First-principles data

## the aqueous conversion of [MoO2(C2H2O3)(OH)(H2O)]⁻ (distorted octahedral, singlet, ligand bound by 1 alcohol O and 1 carboxyl O) to [MoO3(C2H3O3)(H2O)]⁻ (octahedral, singlet, ligand bound by 1 alcohol OH and 1 carboxyl O, protonated at coordinated alcohol O), balanced by liquid water; ligand, in any protonation state: glycolate
LC-ωPBE-D3(BJ)/SMD//B3LYP-D4 with no outer waters results
remark: not checked against measurements
standard ΔG at 25 °C: 24.8 kJ/mol

## an O vacancy in amorphous In-Ga-Zn oxide (In:Ga:Zn = 1:1:4)
HISS results
remark: a learned potential made the glass; not checked against measurements; in r2SCAN it would probably ionise first at most sites; a larger cell would probably lower r2SCAN's barrier at most sites
σ(E_m,min) over sites, single vacancy hop, q = 0: 0.48 eV

## rutile germanium oxide, complex formed by a F-for-O substitution and the O vacancy, ground-state configuration along the migration path
PBEsol results
remark: the pair may not be bound; a rival form or path lies close; not checked against measurements
lowest of the three principal elastic dipole components, charge +3, Fermi level pinned to the VBM (positive = lattice dilation): -6.2 eV
intermediate principal value of the elastic dipole tensor (positive = expansive) for charge state +3, Fermi level at the VBM: 10.8 eV
P_1 in the +3 charge state for E_F = E_v (elastic dipole principal values ordered P_1 ≥ P_2 ≥ P_3, positive for dilatation of the crystal): 23.6 eV

## single Ir atom adsorbed on Si(110) with a monolayer of H (one atop each top-layer Si atom), surface reaction allowed
HSE06+D3(BJ)//r2SCAN+rVV10 results
remark: the same calculation in r2SCAN+rVV10 missed its lab check; it reacts with the surface, and a lower structure may well be missing
binding energy relative to the free atom (positive = bound): 5.14 eV

## gaseous InMe2(NC4H8), NC4H8: pyrrolidino
PBE0-D3(BJ) results
coordination bond length In-C, central atom to ligand: 2.149 Å
coordination bond length In-N, central atom to ligand: 2.031 Å
IAO charge on the central In: 0.97 e
Bader charge of the central In atom: 1.32 e

## homonuclear pair of neutral titanium atoms in isolation, lowest state found, referenced to the free atoms
scalar-relativistic MP2 results
remark: not checked against measurements; far from CCSD(T), as second order isn't enough
V(r = 1.2 Å): 20.14 eV
V(r = 1.3 Å): 9.634 eV
V(r = 1.4 Å): 3.178 eV
V(r = 1.6 Å): -3.001 eV
V(r = 1.8 Å): -5.338 eV

## Ti2AlN [P6_3/mmc], H interstitial, P_H2 = 1 bar, solid solution only, compounds not considered
PBEsol on rescaled r2SCAN geometries results
remark: not checked against measurements
base-10 logarithm of the solid solubility of hydrogen at 100 °C in atoms per matrix atom: -2.4
base-10 logarithm of the solid solubility of hydrogen at 400 °C in atoms per matrix atom: -3.0
base-10 logarithm of the solid solubility of hydrogen at 800 °C in atoms per matrix atom: -3.1

## bare W(110), reaction CH3O3S* + H2O → MeSO3H + OH* at a full inhibitor layer of methanesulfonic acid (bound by MeSO3H → CH3SO3* + ½ H2; 6.1 per nm²), 1.48 nm² cell
r2SCAN+rVV10 results
remark: this method missed its lab check on layers' densities and losses; a higher saddle may lie on the way; a lower path may exist; includes a rearrangement of the surface; the top comes before the co-reactant splits
transition-state energy relative to the adsorbed state: 1.93 eV